According to LAK with a full core hole on r2SCAN geometries, an O atom (neighbours Zn at 1.89 Å (which has 4 O), Zn at 1.96 Å (4 O), In at 2.05 Å (6 O)) in amorphous In-Ga-Zn-O (In:Ga:Zn = 1:3:6) (melt-quench model no. 4, without defects, 1 eV smearing, energy calibration from the experimental ZnO peak position) (remark: such values missed their lab check; a learned potential made the glass) has an O K-edge onset energy (σ = 0.25 Mb) of 531.38 eV, an O K-edge XAS centroid (528–548 eV) of 538.06 eV, an O K-edge XANES peak energy (peak 1 of 2) of 532.9 eV and an energy of the 2nd of 2 maxima in the oxygen K-edge X-ray absorption spectrum of 537.4 eV.
At the r2SCAN with a full core hole level, an O atom (neighbours Zn at 2.00 Å (which has 4 O), Ga at 2.00 Å (5 O), In at 2.12 Å (6 O), Zn at 2.22 Å (4 O)) in amorphous InGaZnO4 (cooled at 270 K/ps) (defect-free, quenched sample 4, rearranged to a lower form, 1 eV broadening, energy scale calibrated to ZnO's measured peak) (remark: such values missed their lab check; a learned potential made the glass) shows an O K-edge onset energy (σ = 0.25 Mb) of 531.69 eV, an O K-edge XAS centroid (528–548 eV) of 538.36 eV, an O K-edge XANES peak energy (peak 1 of 2) of 534.7 eV and an energy of the 2nd of 2 maxima in the oxygen K-edge X-ray absorption spectrum of 539.5 eV.
According to LAK with a full core hole on r2SCAN geometries, an O atom (neighbours Zn at 1.95 Å (which has 4 O), Zn at 2.03 Å (4 O), Zn at 2.10 Å (4 O), In at 2.12 Å (4 O); 2.12 Å from the defect) at an O vacancy (charge +2; the missing O was bonded to 2 In and 2 Zn; nearest metals Zn at 2.0 Å, Zn at 2.4 Å, In at 2.4 Å, In at 2.7 Å and Zn at 3.0 Å) in amorphous In-Ga-Zn-O (In:Ga:Zn = 5:1:6) (1 eV broadening applied, energy calibrant: measured ZnO peak) (remark: such values missed their lab check; a learned potential made the glass) has an O K-edge onset energy (σ = 0.25 Mb) of 531.44 eV, an O K-edge XAS centroid (528–548 eV) of 538.33 eV, an O K-edge XANES peak energy (peak 1 of 4) of 533.6 eV, an energy of the 2nd of 4 maxima in the oxygen K-edge X-ray absorption spectrum of 535.5 eV, an O K-edge absorption peak energy (3rd of 4 peaks) of 537.5 eV and a location of the 4th of 4 maxima in the O K-edge absorption cross-section of 541.0 eV.
At the LAK with a full core hole on r2SCAN geometries level, an O atom (neighbours Zn at 2.00 Å (which has 4 O), In at 2.09 Å (5 O), In at 2.20 Å (5 O), In at 2.45 Å (6 O); 2.23 Å from the defect) at an O vacancy (charge +2; the missing O was bonded to 2 In, 1 Ga and 1 Zn; nearest metals Zn at 2.0 Å, In at 2.3 Å, In at 2.4 Å, Ga at 2.5 Å and Ga at 2.7 Å) in amorphous In-Ga-Zn-O (In:Ga:Zn = 4:2:3) (1 eV broadening applied, energy calibrant: measured ZnO peak) (remark: such values missed their lab check; a learned potential made the glass) shows an O K-edge onset energy (σ = 0.25 Mb) of 531.36 eV, an O K-edge XAS centroid (528–548 eV) of 538.09 eV, an O K-edge XANES peak energy (peak 1 of 3) of 533.3 eV, an energy of the 2nd of 3 maxima in the oxygen K-edge X-ray absorption spectrum of 538.5 eV and an O K-edge absorption peak energy (3rd of 3 peaks) of 545.5 eV.